DFT results

NHNH(ads) → NHN(ads) + H(ads) on the Ru(0001) surface
functional: harmonic transition-state theory on r²SCAN+rVV10//rev-vdW-DF2
remark: the same calculation in rev-vdW-DF2 missed its lab check on barriers
log10 of the rate constant of the forward reaction in s⁻¹ at 200 °C: 3.6
log10 of the rate constant of the forward reaction in s⁻¹ at 300 °C: 5.3
log10 of the rate constant of the forward reaction in s⁻¹ at 400 °C: 6.6
log10 of the reverse reaction rate per site in s⁻¹ at unit coverages and 300 °C: 1.9
base-10 logarithm of the reactive sticking coefficient at 300 °C: 0.0

reaction CNH* → CN* + H* on Al/Ni-terminated NiAl(110) precovered with 6.4 CN per nm², 0.94 nm² surface supercell
functional: harmonic transition-state theory on RPBE//rev-vdW-DF2
remark: the layer rearranges into a higher form than its reference, and a lower one may exist
log10 of the rate constant of the forward reaction in s⁻¹ at 200 °C: -3.1
log10 of the rate constant of the forward reaction in s⁻¹ at 300 °C: -0.4
log10 of the rate constant of the forward reaction in s⁻¹ at 400 °C: 1.6
log10 of the reverse reaction rate per site in s⁻¹ at unit coverages and 300 °C: 2.5

CH2* + O* → CH* + OH* on Mo(321)
functional: harmonic transition-state theory on rev-vdW-DF2
remark: this method missed its lab check on barriers
log10 of the forward rate constant in s⁻¹ at 200 °C, per site at unit coverages: 3.6
log10 of the forward rate constant in s⁻¹ at 300 °C, per site at unit coverages: 5.2
log10 of the forward rate constant in s⁻¹ at 400 °C, per site at unit coverages: 6.3
log10 of the reverse reaction rate per site in s⁻¹ at unit coverages and 300 °C: 6.1

reaction Rh(acac)2* + H* → Rh(acac)* + Hacac* on Al/Rh-terminated RhAl(110), Hacac: acetylacetone (enol), acac: acetylacetonate
functional: harmonic transition-state theory on rev-vdW-DF2
remark: this method missed its lab check on barriers; the barrier may be far too high, as the path may not begin at the reactant's lowest pose; only an estimate, as no saddle converged
log10 of the forward rate constant in s⁻¹ at 200 °C, per site at unit coverages: -4.2
log10 of the forward rate constant in s⁻¹ at 300 °C, per site at unit coverages: -1.1
log10 of the forward rate constant in s⁻¹ at 400 °C, per site at unit coverages: 1.1
log10 of the reverse reaction rate per site in s⁻¹ at unit coverages and 300 °C: 1.1

reaction Sc(CH3C(O)CHC(CH2)O)(acac)2* → Sc(acac)2* + CH3C(O)CHC(CH2)O* on Al/Sc-terminated Al3Sc(111), acac: acetylacetonate
functional: harmonic transition-state theory on RPBE//rev-vdW-DF2
log10 of the rate constant of the forward reaction in s⁻¹ at 200 °C: 12.9
log10 of the rate constant of the forward reaction in s⁻¹ at 300 °C: 13.1
log10 of the rate constant of the forward reaction in s⁻¹ at 400 °C: 13.1
log10 of the reverse reaction rate per site in s⁻¹ at unit coverages and 300 °C: 13.0

formation of SiH2I* and an adsorbed iodine atom from SiH2I2* on silicon-terminated C49-type TiSi2(021) (Miller indices for a < c < b)
functional: harmonic transition-state theory on r²SCAN+rVV10//rev-vdW-DF2
remark: the same calculation in rev-vdW-DF2 missed its lab check on barriers; it probably has a faster way to split; the saddle is mainly another motion than the bond's breaking; further bonds break past the saddle
log10 of the rate constant of the forward reaction in s⁻¹ at 200 °C: 11.9
log10 of the rate constant of the forward reaction in s⁻¹ at 300 °C: 11.9
log10 of the rate constant of the forward reaction in s⁻¹ at 400 °C: 11.9
log10 of the reverse reaction rate per site in s⁻¹ at unit coverages and 300 °C: -2.9
base-10 logarithm of the reactive sticking coefficient at 300 °C: -1.0

surface reaction TaCl5(ads) + AlI3(ads) → AlClI3(ads) + TaCl4(ads) on Al-terminated Al3Ta(110)
functional: harmonic transition-state theory on rev-vdW-DF2
remark: this method missed its lab check on barriers; the path may rise further; a much lower path may exist; only an estimate, as no saddle converged; further bonds break past the saddle
log10 of the forward rate constant in s⁻¹ at 200 °C, per site at unit coverages: -2.4
log10 of the forward rate constant in s⁻¹ at 300 °C, per site at unit coverages: 0.3
log10 of the forward rate constant in s⁻¹ at 400 °C, per site at unit coverages: 2.2

reaction Ir(acac)2* + O* → Ir(acac)* + CH3C(O)2CHC(CH3)O* on Ir(111), acac: acetylacetonate
functional: harmonic transition-state theory on r²SCAN+rVV10//rev-vdW-DF2
remark: the same calculation in rev-vdW-DF2 missed its lab check on barriers; the saddle is only one stage's, and another may be higher; a lower path, on which other bonds change too, may exist; a much lower path may exist; DFT didn't follow the whole path
log10 of the forward rate constant in s⁻¹ at 200 °C, per site at unit coverages: -14.1
log10 of the forward rate constant in s⁻¹ at 300 °C, per site at unit coverages: -9.3
log10 of the forward rate constant in s⁻¹ at 400 °C, per site at unit coverages: -5.9
log10 of the reverse reaction rate per site in s⁻¹ at unit coverages and 300 °C: -9.3

CHCHC* → CHC* + CH* on Co/Si-terminated CoSi(100)
functional: harmonic transition-state theory on optB88-vdW//rev-vdW-DF2
remark: the same calculation in rev-vdW-DF2 missed its lab check on barriers
log10 of the rate constant of the forward reaction in s⁻¹ at 200 °C: -4.5
log10 of the rate constant of the forward reaction in s⁻¹ at 300 °C: -1.4
log10 of the rate constant of the forward reaction in s⁻¹ at 400 °C: 0.9
log10 of the reverse reaction rate per site in s⁻¹ at unit coverages and 300 °C: 3.7

breakdown of Rh(CH2CHCH2)3 already adsorbed on rhodium (211) into Rh(CH2CHCH2)2* and CH2CHCH2*
functional: harmonic transition-state theory on optB88-vdW//rev-vdW-DF2
remark: the same calculation in rev-vdW-DF2 missed its lab check on barriers; it probably has a faster way to split; DFT didn't follow the whole path
log10 of the rate constant of the forward reaction in s⁻¹ at 200 °C: 10.1
log10 of the rate constant of the forward reaction in s⁻¹ at 300 °C: 10.5
log10 of the rate constant of the forward reaction in s⁻¹ at 400 °C: 10.7
log10 of the reverse reaction rate per site in s⁻¹ at unit coverages and 300 °C: -1.6
base-10 logarithm of the reactive sticking coefficient at 300 °C: 0.0

the reaction OSiO* → SiO* + O* on Si-terminated NiSi2(111)
functional: harmonic transition-state theory on r²SCAN+rVV10//rev-vdW-DF2
remark: the same calculation in rev-vdW-DF2 missed its lab check on barriers
log10 of the rate constant of the forward reaction in s⁻¹ at 200 °C: -10.1
log10 of the rate constant of the forward reaction in s⁻¹ at 300 °C: -5.9
log10 of the rate constant of the forward reaction in s⁻¹ at 400 °C: -2.9
log10 of the reverse reaction rate per site in s⁻¹ at unit coverages and 300 °C: 7.3

the reaction Co(PF3)2* → Co(PF3)* + PF3* on Al/Co-terminated CoAl(110)
functional: harmonic transition-state theory on optB88-vdW//rev-vdW-DF2
remark: the same calculation in rev-vdW-DF2 missed its lab check on barriers; an earlier saddle may be higher; the saddle is mainly another motion than the bond's breaking
log10 of the rate constant of the forward reaction in s⁻¹ at 200 °C: 9.9
log10 of the rate constant of the forward reaction in s⁻¹ at 300 °C: 10.4
log10 of the rate constant of the forward reaction in s⁻¹ at 400 °C: 10.7
log10 of the reverse reaction rate per site in s⁻¹ at unit coverages and 300 °C: 7.5